Within rev-vdW-DF2, the HN(CH3)2* → CH3NHCH2* + H* step on the Ni-terminated δ-Ni2Si(100) slab (axes b < a < c) is found to have a C–H distance in the transition state, breaking bond of 1.62 Å, a magnitude of the TS imaginary frequency with the slab atoms held fixed of 942 1/cm, a Bader charge on the adsorbate in the transition state (net) of -0.08 e and a change in forward activation energy on including zero-point energy of -0.16 eV. Within rev-vdW-DF2, the step in which adsorbed CHCHCHCHCHO and adsorbed O react to give adsorbed CHCCHCHCHO and adsorbed OH on Mo(110) is found to have a C–H distance in the transition state, breaking bond of 1.57 Å, a length of the forming H-O bond in the transition state of 1.26 Å, a magnitude of the TS imaginary frequency with the slab atoms held fixed of 1529 1/cm, a Bader charge on the adsorbate in the transition state (net) of -3.15 e and a change in forward activation energy on including zero-point energy of -0.21 eV. the loss of one H atom from adsorbed CH2CHC(CCH)CHC to the Ru(10-15) surface, leaving CHCHC(CCH)CHC* and H* was studied in rev-vdW-DF2, where its C–H distance in the transition state, breaking bond equals 1.57 Å, its magnitude of the TS imaginary frequency with the slab atoms held fixed equals 820 1/cm, its Bader charge on the adsorbate in the transition state (net) equals -1.50 e and its change in forward activation energy on including zero-point energy equals -0.11 eV. Within rev-vdW-DF2, the step in which adsorbed (CH3)3CNH2 and adsorbed O react to give adsorbed CH3C(CH2)(CH3)NH2 and adsorbed OH on W(110) is found to have a C–H distance in the transition state, breaking bond of 1.50 Å, a length of the forming H-O bond in the transition state of 1.16 Å, a magnitude of the TS imaginary frequency with the slab atoms held fixed of 1019 1/cm, a Bader charge on the adsorbate in the transition state (net) of -1.05 e and a change in forward activation energy on including zero-point energy of -0.14 eV. Within rev-vdW-DF2, conversion of the ring species cyclo[CH2CH2CH2CH2CH2]* to cyclo[CH2CH2CH2CH2CH]* with release of H* onto Rh(111) is found to have a C–H distance in the transition state, breaking bond of 1.56 Å, a magnitude of the TS imaginary frequency with the slab atoms held fixed of 765 1/cm, a Bader charge on the adsorbate in the transition state (net) of 0.02 e and a change in forward activation energy on including zero-point energy of -0.13 eV. the reaction TiCpCl3* → Ti(cyclo[CCHCHCHCH])Cl3* + H* on Si-terminated C49-TiSi2(021) (axes a < c < b) was studied in rev-vdW-DF2 (remark: further bonds break past the saddle), where its C–H distance in the transition state, breaking bond equals 1.34 Å, its magnitude of the TS imaginary frequency with the slab atoms held fixed equals 192 1/cm, its Bader charge on the adsorbate in the transition state (net) equals -1.23 e and its change in forward activation energy on including zero-point energy equals -0.14 eV. Within rev-vdW-DF2, the Langmuir–Hinshelwood reaction between C6H6* and O* giving cyclo[CCHCHCHCHCH]* and OH* on Ir(111) is found to have a C–H distance in the transition state, breaking bond of 1.41 Å, a length of the forming H-O bond in the transition state of 1.31 Å, a magnitude of the TS imaginary frequency with the slab atoms held fixed of 1679 1/cm, a Bader charge on the adsorbate in the transition state (net) of -0.77 e and a change in forward activation energy on including zero-point energy of -0.16 eV. Within rev-vdW-DF2, the step in which adsorbed CH2C(N)CH2O and adsorbed O react to give adsorbed CH2C(N)CHO and adsorbed OH on Cu(111) is found to have a C–H distance in the transition state, breaking bond of 1.31 Å, a length of the forming H-O bond in the transition state of 1.33 Å, a magnitude of the TS imaginary frequency with the slab atoms held fixed of 1280 1/cm, a Bader charge on the adsorbate in the transition state (net) of -1.93 e and a change in forward activation energy on including zero-point energy of -0.16 eV. Within rev-vdW-DF2, the reaction NiCp(NO)* + O* → Ni(cyclo[CCHCHCHCH])(NO)* + OH* on Ni(111) is found to have a C–H distance in the transition state, breaking bond of 1.52 Å, a length of the forming H-O bond in the transition state of 1.15 Å, a magnitude of the TS imaginary frequency with the slab atoms held fixed of 1124 1/cm, a Bader charge on the adsorbate in the transition state (net) of -1.31 e and a change in forward activation energy on including zero-point energy of -0.18 eV. Within rev-vdW-DF2, the reaction CH3OH* → CH2OH* + H* on Al-terminated RuAl(100) is found to have a C–H distance in the transition state, breaking bond of 1.46 Å, a magnitude of the TS imaginary frequency with the slab atoms held fixed of 1331 1/cm, a Bader charge on the adsorbate in the transition state (net) of -0.68 e and a change in forward activation energy on including zero-point energy of -0.18 eV. the reaction Ni(CH2CHCH2)(Cp)* → Ni(CH2CHCH)(Cp)* + H* on Ni/Si-terminated NiSi(111) was studied in rev-vdW-DF2, where its C–H distance in the transition state, breaking bond equals 1.66 Å, its magnitude of the TS imaginary frequency with the slab atoms held fixed equals 814 1/cm, its Bader charge on the adsorbate in the transition state (net) equals -0.93 e and its change in forward activation energy on including zero-point energy equals -0.17 eV. the step in which adsorbed CH3CH(CH)NC(CH3)NCH(CH2)CH3 and adsorbed O react to give adsorbed CH3CH(CH)NC(CH3)NCH(CH)CH3 and adsorbed OH on Co(0001) was studied in rev-vdW-DF2 (remark: the barrier may be far too high, as the path may not begin at the reactant's lowest pose), where its C–H distance in the transition state, breaking bond equals 1.53 Å, its length of the forming H-O bond in the transition state equals 1.27 Å, its magnitude of the TS imaginary frequency with the slab atoms held fixed equals 1630 1/cm, its Bader charge on the adsorbate in the transition state (net) equals -2.09 e and its change in forward activation energy on including zero-point energy equals -0.16 eV.